Simulation summary

SCAN predicts that LaRhSi (lanthanum rhodium silicide) (#129) has a density of states within about 0.2 eV of the Fermi energy of 0.238 states/eV per atom. vdW-DF3-opt1 predicts that layered LiMoO2 (R-3m) (at 4 GPa) has a density of states within about 0.2 eV of the Fermi energy of 0.240 states/eV per atom and a mean Fermi speed of 6.615 10⁵ m/s. LDA predicts that 1T-TiTe2 (P-3m1) (+1.5% uniaxial strain along [1-100]) has a density of states within about 0.2 eV of the Fermi energy of 0.519 states/eV per atom, a mean Fermi speed of 3.822 10⁵ m/s, an energy relative to the unstrained structure of 1.366 meV/atom and a uniaxial stress (tension positive) of 1.146 GPa. r2SCAN predicts that ordered In$_{0.25}$Al$_{0.75}$ (#12) has a density of states within about 0.2 eV of the Fermi energy of 0.405 states/eV per atom, a mean Fermi speed of 12.87 10⁵ m/s, a Drude plasma energy ħω_p averaged over directions of 11.76 eV and a (ρλ)_avg over directions of 5.775 10⁻¹⁶ Ω m².